Simulation summary

V2WMo2 (R-3m)
functional: DFT-PBEsol
density of states within about 0.2 eV of the Fermi level: 0.579 states/eV per atom

CoCuO3 (R-3), Fe substituting for Co, 1 in 8
functional: BEEF-vdW
remark: doubtful: the cells may be in different spin or electronic states, so their differences needn't come from the stated change
net spin moment of the cell: 1.209 μB

TaMo3Se6Te2 (P3m1), Cl substituting for Se (site 1 of 6), 1 in 18
functional: r²SCAN+rVV10
remark: doubtful: the run may have ended in a false, metastable or unconverged electronic or spin state
density of states within about 0.4 eV of the Fermi level: 0.366 states/eV per atom
spin polarisation near the Fermi level: -2.69 %
net spin moment of the cell: 2.377 μB

Ag2CuTiS4 (I-42m)
functional: DFT (r2SCAN)
lattice constant a: 5.457 Å
lattice constant c: 11.37 Å

Ag2Cu2Al3 (R3m), Ni_{Cu} defect (next to 6 Al and 6 Cu), 1 in every 8 substituted
functional: DFT (r2SCAN)
density of states within about 0.4 eV of the Fermi level: 0.282 states/eV per atom

SrMo2Si2C (P4/mmm)
functional: hybrid DFT (HSE06)
density of states within about 0.4 eV of the Fermi level: 0.278 states/eV per atom

Sc3Ru2Co, (110)-oriented slab, roughly 9 Å in thickness, a {110} face of the cubic parent, outermost cobalt substituted with nickel
functional: DFT-PBEsol
mean distance to the nearest neighbour: 2.625 Å
height between the outermost atoms: 6.662 Å
distance from a replaced site to the nearest atom of the rest of the film: 2.545 Å

PtI2Br (C2/c)
functional: PET-OMat-S+D3(BJ) (machine-learned potential)
shear modulus (Hill average): 12.17 GPa
Young's modulus (Hill average): 31.01 GPa
highest zone-centre vibration of the computed cell: 210.7 cm⁻¹
energy of mixing from PtI3 and PtBr3 in the C2/c structure: 24.90 meV/atom
Poisson's ratio (Hill average): 0.274
longitudinal speed of sound in a polycrystal: 2.339 km/s

Hf2TiNbN4 (I-4m2), V_{Hf}^0 defect (site 2 of 2), 32-atom supercell, elemental reference states
functional: PET-OMat-S (machine-learned potential)
formation energy: 2.64 eV

BaSrPtO3 (C2/m), Cl_{O} defect (site 2 of 3), 1 in every 18 substituted
functional: DFT-PBEsol
substitution energy: 1.68 eV

TaNbCN (R-3m), W substituting for Nb, 1 in 8
functional: DFT (r2SCAN)
lattice constant a: 3.147 Å
lattice constant c: 30.84 Å
mean distance from the doped site to its 6 nearest neighbours: 2.216 Å
change in volume per atom: -0.320 %

MgTiAuAg(110) surface (F-43m), 11.4 Å slab
functional: DFT (r2SCAN)
surface energy: 1.31 J/m²